Computed values

compound	symmetry	case	method	remark	work function Φ [eV]	lab value
Rh (metallic rhodium)	-	(111)-oriented film, thickness ≈ 9 Å	PBE	-	5.14	-
CuO	P42/mmc	(101) surface, 5.1 Å film	PBE	-	5.62	CuO (C2/c): work function = 5.34 eV (photoemission)
trigonal intermetallic MnCu2	#164	(0001) facet, 6.2 Å thick film	r2SCAN	doubtful	5.29	-
WMo2	Fmmm	(100) surface, 4.7 Å film	WC	-	3.67	-
tetragonal cobalt iridium silicide (CoIrSi4)	#123	(1 0 1) facet, 12.8 Å thick film	vdW-DF	-	5.01	-
CsCl-type ScRh	-	(1 1 0) facet, 9.0 Å thick film	rVV10	-	4.30	-
orthorhombic intermetallic Ti2HgSn	#47	(1 1 0) facet, 4.8 Å thick film	r2SCAN	-	4.34	-
trigonal tantalum molybdenum nitride (TaMoN2)	#164	(10-10) facet, 9.9 Å thick film	PBE	-	4.23	-
monoclinic Ti2SiGe	#11	(0 1 0) facet, 9.1 Å thick film	LDA	-	4.05	-
trigonal vanadium chromium molybdenum nitride (VCrMo2N4)	#164	(11-20) facet, 4.2 Å thick film	revPBE	doubtful	3.61	-
rhombohedral intermetallic Li5Sn2	#166	(0001) facet, 6.6 Å thick film	PBEsol	-	2.81	-
fcc cobalt metal	-	(0 0 1) facet, 8.8 Å thick film	PBEsol	-	4.79	Co (fcc, Fm-3m): work function = 5 eV
AuCu3-type YIn3	#221	(1 1 1) facet, 7.9 Å thick film	PBE	-	3.89	-
orthorhombic FeB (iron monoboride)	#63	(0 0 1) facet, 8.9 Å thick film	LDA	-	5.37	FeB (Pnma): work function = 3.6 eV
tungsten zirconium selenide (WZrSe4)	-	two-dimensional crystal	AM05	-	5.44	-
tetragonal InBi (indium monobismuthide)	#129	(0 0 1) facet, 10.0 Å thick film	PBE	-	4.35	-
Pd (palladium)	-	(001)-oriented film, thickness ≈ 14 Å	revPBE	-	4.92	-
TaSnSe4	P2/m	sheet, 1 layer	r2SCAN	-	5.39	-
rhombohedral intermetallic WMo3	#166	(0001) facet, 3.6 Å thick film	PBEsol	-	4.23	-
PdAu	-	(11-20) film, about 8 Å thick ({110} on the underlying cubic axes), with Pt for the outermost Pd	r2SCAN	-	5.25	-
half-Heusler NiMnSb	-	(1 1 0) facet, 10.4 Å thick film	PBE	-	4.46	-
Sr (strontium)	-	(311)-oriented film, thickness ≈ 8 Å	PBEsol	-	2.53	-
hexagonal NbS2 (niobium disulphide)	#194	two-dimensional crystal, thickness of 3 layers	PBEsol	-	6.17	-
manganese aluminum antimonide (Mn2AlSb)	-	(100)-oriented film, around 10 Å in thickness, indices relative to the ordered structure's axes	r2SCAN	-	4.29	-